First-principles data

Formula & Symmetry & System & Theory & Result \\
\hline
LaPt2Mg2 & P4/mmm & - & vdW-DF3-opt2 & electronic DOS in a window of about ±0.2 eV centered on the Fermi energy 0.510 states/eV per atom \\
Ag3 Au2 & R$\bar{3}$m, No. 166 & - & LDA & electronic DOS in a window of about ±0.2 eV centered on the Fermi energy 0.270 states/eV per atom \\
PdNiGe & P4/nmm & +1.5% uniaxial strain along [110] & HSE06 & electronic DOS in a window of about ±0.2 eV centered on the Fermi energy 0.133 states/eV per atom; elastic strain energy 1.959 meV atom⁻¹; axial stress under uniaxial loading (tensile positive) 3.108 GPa \\
Al2 Au1 Pt3 Y2 & P3m1, No. 156 & on the lattice of Y2Pt3NiAl2 & TM & electronic DOS in a window of about ±0.2 eV centered on the Fermi energy 0.513 states/eV per atom \\
Au3 In1 & Pm$\bar{3}$m, No. 221 & - & r2SCAN & electronic DOS in a window of about ±0.2 eV centered on the Fermi energy 0.298 states/eV per atom; mean magnitude of the group velocity on the Fermi surface 12.48 10⁵ m/s; shear modulus (VRH average) 14.39 GPa; VRH Young's modulus 41.62 GPa; second-order elastic constant C$_{11}$ 143.8 GPa; second-order elastic constant C$_{12}$ 121.1 GPa \\
N1 W1 Zr1 & P31m, No. 157 & - & MN15-L & electronic DOS in a window of about ±0.2 eV centered on the Fermi energy 0.309 states/eV per atom \\
Au1 O2 Sr1 & P4/mmm, No. 123 & - & r2SCAN & electronic DOS in a window of about ±0.2 eV centered on the Fermi energy 0.114 states/eV per atom; shear modulus (VRH average) 49.19 GPa; VRH Young's modulus 128.6 GPa; second-order elastic constant C$_{11}$ 295.8 GPa; second-order elastic constant C$_{12}$ 137.4 GPa; second-order elastic constant C$_{13}$ 31.31 GPa \\
Co1 In1 Pd1 Sc1 & F$\bar{4}$3m, No. 216 & - & LDA & electronic DOS in a window of about ±0.2 eV centered on the Fermi energy 0.811 states/eV per atom; mean magnitude of the group velocity on the Fermi surface 3.568 10⁵ m/s; largest on-site spin moment 0.001 μB; spin polarization near the Fermi level -7.76 % \\
C2 Rh1 Y1 & Amm2, No. 38 & +2% uniaxial strain along [010] & LDA & electronic DOS in a window of about ±0.2 eV centered on the Fermi energy 0.200 states/eV per atom; mean magnitude of the group velocity on the Fermi surface 3.559 10⁵ m/s \\
Cu4 Ni1 & I4/m, No. 87 & on the lattice of PdCu4 & r2SCAN+rVV10 & electronic DOS in a window of about ±0.2 eV centered on the Fermi energy 0.440 states/eV per atom \\
Ag3 Au1 La2 Si4 & C222, No. 21 & at 1.5 GPa & BEEF-vdW & electronic DOS in a window of about ±0.2 eV centered on the Fermi energy 0.264 states/eV per atom \\
Cu3 Mo1 Ti4 & P4/mmm, No. 123 & on the lattice of Ti4MoRu3 & BEEF-vdW & electronic DOS in a window of about ±0.2 eV centered on the Fermi energy 0.989 states/eV per atom; spin polarization near the Fermi level 0.59 %; largest on-site spin moment 0.629 μB \\
Mo1 N1 & P6$_{3}$/mmc, No. 194 & +1.5% uniaxial strain along [0001], other dimensions held & MS2 & electronic DOS in a window of about ±0.2 eV centered on the Fermi energy 0.355 states/eV per atom; elastic strain energy 5.159 meV atom⁻¹; axial stress under uniaxial loading (tensile positive) 11.40 GPa \\
L12 Ni$_{3}$Ga & - & - & r2SCAN & electronic DOS in a window of about ±0.2 eV centered on the Fermi energy 0.576 states/eV per atom; mean magnitude of the group velocity on the Fermi surface 3.070 10⁵ m/s; spin polarization near the Fermi level -61.19 %; largest on-site spin moment 0.359 μB \\
TiV2 & Cmmm & - & PBEsol & electronic DOS in a window of about ±0.2 eV centered on the Fermi energy 1.491 states/eV per atom; shear modulus (VRH average) 47.96 GPa; VRH Young's modulus 130.7 GPa; VRH Poisson's ratio 0.363; longitudinal acoustic velocity (polycrystalline average) 6.162 km s⁻¹; polycrystalline shear wave velocity 2.860 km s⁻¹ \\
Ta2HfW3 & Cmmm & on the lattice of Ta2NbW3 & optB88-vdW & electronic DOS in a window of about ±0.2 eV centered on the Fermi energy 0.926 states/eV per atom \\